WS2 (4 ML, layer sequence AbA BcB CbC AcA), registry given bottom first, anions in caps; HSE06 on r2SCAN+rVV10 geometries (remark: not checked against measurements); layer-projected weight of the conduction band minimum (CBM) on layer 1 from the bottom: 50 %; layer-projected weight of the conduction band minimum (CBM) on layer 2 from the bottom: 0.00 %; layer-projected weight of the conduction band minimum (CBM) on layer 3 from the bottom: 0.00 %; layer-projected weight of the conduction band minimum (CBM) on layer 4 from the bottom: 50 %
4-layer stack of InSe in AbbA BccB CaaC AccA stacking, registry given bottom first, anions in caps; rev-vdW-DF2 with spin-orbit coupling (remark: not checked against measurements); layer-projected weight of the conduction band minimum (CBM) on layer 1 from the bottom: 22 %; layer-projected weight of the conduction band minimum (CBM) on layer 2 from the bottom: 27 %; layer-projected weight of the conduction band minimum (CBM) on layer 3 from the bottom: 28 %; layer-projected weight of the conduction band minimum (CBM) on layer 4 from the bottom: 24 %